Calculated properties

Crystal  Symmetry  Case  Method  Remark  Formation energy from the elements [eV atom⁻¹]  experiment
hexagonal Mo3TiS8  P-6m2  -  rev-vdW-DF2  -  -1.12  -
monoclinic Co3RhRu2Ta2  C2/m  -  MACE-MPA-0 (machine-learned potential)  -  -0.23  -
FeCo8Ni  P3m1  -  PET-OMat-S (machine-learned potential)  -  0.01  -
trigonal Nb2MoN3  P-3m1  -  PBE  -  -0.68  -
ZrTa4W3C8  R3m  -  PBEsol  -  -0.38  -
VRuSi  F-43m  -  SevenNet-l3i5 (machine-learned potential)  -  -0.48  -
rhombohedral Al2NP  R-3m  -  MACE-MPA-0 (machine-learned potential)  -  -0.51  -
rhombohedral ordered CdS0.5Te0.5  R-3m  -  PBE  -  -0.34  -
hexagonal PbCuZr  P6_3/mmc  -  PET-OMat-S (machine-learned potential)  -  -0.07  -
monoclinic SnZrS2Se2  Pm  -  LDA  doubtful: it includes the strain energy of another functional's geometry  -0.91  -
tetragonal ZnPt6Si  P4/mmm  -  PBEsol  doubtful: it includes the strain energy of another functional's geometry  -0.41  -
orthorhombic ordered Mo0.5W0.5N  Imm2  -  PET-OMat-S (machine-learned potential)  -  -0.31  -
NaGdTe2  Fd-3m  -  PBE+U  -  -1.52  -
orthorhombic MoZr2HfN4  Pmm2  -  MS2  doubtful: it includes the strain energy of another functional's geometry  -1.46  -
trigonal ordered PbS0.5Se0.25Te0.25  P3m1  -  BLYP  doubtful: it includes the strain energy of another functional's geometry  -0.46  -
cubic Pb2K  Fd-3m  -  TPSS  -  -0.12  -
PtBi2  P-3m1  started as C2/m  PBE  -  -0.17  -
L12 InPt3  Pm-3m  -  PBE  -  -0.34  -
FeBr2  -  two-dimensional (2D) nanosheet  r2SCAN  -  -0.80  -
MoPtS4  -  two-dimensional (2D) nanosheet  PBE  -  -0.21  -
orthorhombic LaMg2  Cmcm  -  PBE  -  -0.04  -
NaAgO  I4/mmm  -  r2SCAN  doubtful: it includes the strain energy of another functional's geometry  -0.94  -
hexagonal Co3ZrB4  P6_3/m  -  PBE  -  -0.46  -
trigonal ZnBeS2  P3m1  -  PBE+D3(BJ)  doubtful: it includes the strain energy of another functional's geometry  -0.96  -
tetragonal GaRu2EuAs  I4mm  -  PBE  -  -0.55  -
hexagonal ordered MgS0.5Se0.5  P6_3mc  -  PBEsol  -  -1.31  -
SnZrO3  Pm-3m  started as Pm-3m  PBEsol  -  -2.39  -
orthorhombic NbTiSi4  F222  -  PBE  doubtful: it includes the strain energy of another functional's geometry  -0.55  -
Ge4S2SeTe  Pm  -  revTPSS  doubtful: it includes the strain energy of another functional's geometry  -0.21  -
MoWTaS6  -  two-dimensional (2D) nanosheet  vdW-DF-C09  -  -1.10  -
Ti2Fe4InAs  R-3m  -  PBE  -  -0.23  -
InS  Fm-3m  -  optB86b-vdW  -  -0.55  InS (Pnnm): formation enthalpy = -33 kcal/mol (298 K)